When NiAu (space group Pm-3m) (on the lattice of PdAu) is calculated with r²SCAN (remark: doubtful), the magnetization M is 0.36 Bohr magnetons per atom. We ran PBEsol on CuMg3O4 (copper magnesium oxide) (space group R-3m, no. 166) and found that its magnetization M is 0.12 Bohr magnetons per atom. When intermetallic Fe3Ni5 (space group P4/mmm, no. 123) (pressurized to 9 GPa) is calculated with MS2, the magnetization M is 1.43 Bohr magnetons per atom. When UPt4B (uranium platinum boride) (space group P6/mmm, no. 191) (+1.5% (11-20) biaxial strain, out-of-plane dimension fixed) is calculated with HISS (remark: doubtful: the cells may be in different spin or electronic states, so their differences needn't come from the stated change), the magnetization M is 0.35 Bohr magnetons per atom. We ran r²SCAN on UPtIn (space group P-62m) (+4.5% biaxial strain in the (10-10) plane) and found that its magnetization M is 0.86 Bohr magnetons per atom. Experiment gives unstrained UPtIn (Fe2P type, P-62m) a saturation moment per atom of 0.0833 μB (polycrystal, 4.2 K, spontaneous moment). When intermetallic CoNi2Sn (space group P4/mmm, no. 123) (at the lattice parameters of RhNi2Sn) is calculated with TASK, the magnetization M is 0.59 Bohr magnetons per atom. When intermetallic HfCrRuAl (space group F-43m, no. 216) is calculated with r²SCANh, the magnetization M is 0.75 Bohr magnetons per atom. When Mn2InAl (space group P4/mmm) is calculated with HSE06 (remark: doubtful: the cells may differ in a second way, such as a distortion that only some of them made, so their differences needn't come from the stated change), the magnetization M is 1.74 Bohr magnetons per atom.